(2×1)-reconstructed Si(100) surface with each dimer atom capped by a single H, band of the Si-H stretch of SiH bonded to three Si (2 modes per cell) at the reacting site before the step Si-H* + HfBr4 → Si-HfBr3* + HBr, 1.2 nm² cell / DFT-PBEsol / d_avg of the bonds involved in the stretching mode: 1.506 Å
Sr(C5Me5)2 adsorbed on α-cristobalite SiO2(101) with 4.9 single silanols per nm², coverage 0.61 per nm², reacted: split into SrC10H15 (on O) and C10H16 (with H from the surface, unbound), 5 Sr-C bonds opened / r2SCAN+rVV10 (remark: this method missed its lab check; other products may be lower) / reactive chemisorption energy, gas-phase reference (negative = exothermic): -2.40 eV
underdense amorphous InGaZnO4 of density 5.53 g/cm³, O atom (bonded to 2 In and 1 Ga; 3.37 Å from the defect) at interstitial H (charge +1; as a hydroxyl; nearest metals Zn at 2.4 Å, Ga at 2.6 Å, Ga at 2.6 Å, In at 3.1 Å and Zn at 3.2 Å) / LAK on r2SCAN geometries (remark: such values missed their lab check; a learned potential made the glass) / nuclear quadrupole coupling constant C_Q of ¹⁷O: 4.83 MHz
reactant complex of the gas-phase abstraction Ru(EtCp)2 + OH → Ru(cyclo[C(CH2CH2)CHCHCHCH])(EtCp) + H2O, doublet / ωB97X-D3(BJ) / relative entropy at 298 K and 1 bar (vs. separated reactants): -130.3 J/(mol K) / Ru–O distance for the extra bond between the two reactants: 2.51 Å / Ru–O Mayer BO (additional inter-reactant bond): 0.47 / sum of Hirshfeld atomic charges Σq over the fragment from reactant 1: 0.29 e / net spin population (α − β) on the first reactant moiety: 0.54
clean ruthenium (0001) surface, reaction [C4H7O]* + MoO2Cl2 → Cl* + [C4H7O]MoO2Cl* at a full inhibitor layer of butanal (bound by butanal → C4H7O* + ½ H2; 3.8 per nm²), 1.57 nm² cell, gas at 10 Pa / transition-state theory on rev-vdW-DF2//r2SCAN+rVV10 (remark: not checked against measurements; from a constrained structure, not a true saddle; with estimated vibrations) / log10 of forward reaction events per site per second at 400 °C, disregarding the reverse reaction: 4.2
baddeleyite-type HfO2, complex of substitutional N on the O site and interstitial H, charge +2, at a 3-fold site of O, C1 symmetry, atom: the defect's N, with 1 H, 1 O and 2 Hf as neighbours / DFT-r2SCAN / largest principal self-force constant with all other atoms frozen: 50.8 eV/Å² / intermediate principal value of the onsite force-constant tensor Φii (all other atoms clamped): 25.6 eV/Å² / on-site IFC (softest axis, other atoms fixed): 15.3 eV/Å²
Mo in Im-3m, under a constant hydrostatic tension of 2 GPa, in tension along [100], other stresses relaxed, stress and strain counted from the hydrostatic state / DFT-PBEsol / true stress at 12.5% elongation: 29.5 GPa / true stress at 13.8% elongation: 28.9 GPa / true stress at 15% elongation: 27.6 GPa
reaction CCHCHO* + O* → CCHCO* + OH* on the Cu(111) surface / harmonic transition-state theory on r2SCAN+rVV10//rev-vdW-DF2 (remark: the same calculation in rev-vdW-DF2 missed its lab check on barriers) / log10 of the forward rate coefficient in s⁻¹ per surface site at 200 °C, for unit coverages of the reactants: 1.4 / log10 of the forward rate coefficient in s⁻¹ per surface site at 300 °C, for unit coverages of the reactants: 3.7 / log10 of the forward rate coefficient in s⁻¹ per surface site at 400 °C, for unit coverages of the reactants: 5.3 / log10 of the reverse rate constant in s⁻¹ at 300 °C, per site at unit coverages: 4.8
PH3 adsorbate on Rh(111) / r2SCAN+rVV10//rev-vdW-DF2 (remark: the same calculation in rev-vdW-DF2 missed its lab check; the slab's lower magnetic state isn't used) / adsorption energy ΔE_ads (exothermic negative): -1.96 eV
SiHOCH(CH2N(CH3)2)(CH3)* → SiH* + dmap* on the Ni/Si-terminated NiSi(111) surface, dmap: 1-dimethylamino-2-propoxide / harmonic transition-state theory on optB88-vdW//rev-vdW-DF2 (remark: the same calculation in rev-vdW-DF2 missed its lab check on barriers; the surface itself rearranges; the saddle has no imaginary mode on a rigid slab; the barrier may be too low, as DFT didn't follow the whole path) / base-10 logarithm of the forward reaction rate constant in s⁻¹ at 200 °C: 12.5 / base-10 logarithm of the forward reaction rate constant in s⁻¹ at 300 °C: 12.5 / base-10 logarithm of the forward reaction rate constant in s⁻¹ at 400 °C: 12.5
Rh4 cluster adsorbed on the bare theta-TaN(0001) surface with Ta termination, lowest heaped or upright form / DFT-PBEsol / shortest Rh-Rh distance in the cluster: 2.53 Å / minimum distance to surface Ta atoms: 2.52 Å / net Bader charge of the cluster: -2.06 e / μ_spin(cluster), Hirshfeld: 0.0 μB / adhesion energy relative to the free cluster frozen in its supported geometry (positive = bound): 14.74 eV
Al2O3 (amorphous, 7.2 surface OH per nm²), C atom (bonded to 3 H and C) of intact adsorbed acetic acid, coverage 0.90 per nm² / r2SCAN ΔSCF on r2SCAN+rVV10 geometries (remark: one small patch, and a learned potential made the glass; the surface is metastable, as it has a lower form) / C 1s binding energy (referenced to the vacuum level of the adsorbate-free surface, calibrated to one measured line): 291.22 eV
non-crystalline Si3N4 functionalized with NH2 at 4.3 groups/nm² and NH at 4.3 groups/nm², C atom (in C3H9Si; bonded to 3 H and Si; one of 3 alike) of reacted SiHMe3 (split into C3H9Si (on N) and H (on Si)), coverage 0.86 per nm² / r2SCAN ΔSCF on r2SCAN+rVV10 geometries (remark: not checked against measurements; one small patch, and a learned potential made the glass; the surface is metastable, as it has a lower form; other products may be lower) / core-level C 1s binding-energy shift (relative to C bonded to 3 H and Si in gaseous SiHMe3): -1.31 eV / initial-state part of the C 1s shift (relative to C bonded to 3 H and Si in gaseous SiHMe3): -0.40 eV / final-state (screening) part of the C 1s shift (relative to C bonded to 3 H and Si in gaseous SiHMe3): -0.91 eV
Ni on Se's site in free-standing monolayer 2H-MoSe2 / dielectric-dependent range-separated hybrid r2SCAN (remark: such values missed their lab check) / (+/0) CTL above the VBM: 0.32 eV / (+/0) CTL below the CBM: 2.11 eV / vacuum-aligned ε(+1/0): -5.66 eV / (0/-) CTL above the VBM: 2.21 eV / (0/-) CTL below the CBM: 0.23 eV / vacuum-aligned ε(0/-1): -3.78 eV
BCl3/Ge(100)-(2×1)-H (one H bonded to each dimer atom), coverage 0.78 per nm², intact / ωB97M-V//r2SCAN+rVV10 (remark: not checked against measurements) / adsorbate binding energy Eb (more negative = stronger binding): -0.24 eV
cubic diamond (C), interstitial B, neutral, 1 unpaired electron / DFT-HSE06 (remark: from a small supercell, whose images affect the defect strongly) / smallest eigenvalue of the on-site force-constant matrix of B: 29.9 eV/Å² / on-site force constant of B along the intermediate principal axis: 36.9 eV/Å² / B self-force constant along the stiffest principal axis: 43.5 eV/Å²